compound	case	functional	Bader charge of the reacting Ca at the TS [e]	Bader charge of the reacting F at the TS [e]	Bader charge of the reacting H at the TS [e]	Bader charge of the reacting Cl at the TS [e]
CaF2(111) surface	ligand transfer F* + HCl → Cl* + HF, which hands Cl to a top Ca atom (originally bonded to 7 F), periodic surface cell, 1.52 nm² in area	r²SCAN+rVV10	1.70	-0.79	0.65	-0.73